Simulation summary

monoclinic In2Al2SbPAs2 [Pm] by MACE-MPA-0 (machine-learned potential) -> average volume per atom 26.8 Å3/atom
rhombohedral chromium silicon telluride (CrSiTe3) [R-3] by MACE-MPA-0+D3(BJ) (machine-learned potential) -> average volume per atom 26.8 Å3/atom